Computed values

SCAN+rVV10 predicts that PN2Br5 in P1, #1 (remark: doubtful) has a hole conductivity effective mass (directional harmonic mean) of 1.853 mₑ.

PBEsol predicts that Na2BePbP2 in P3m1, #156 (remark: doubtful: the gap is so narrow that the bands may be inverted) has a hole conductivity effective mass (directional harmonic mean) of 0.258 mₑ.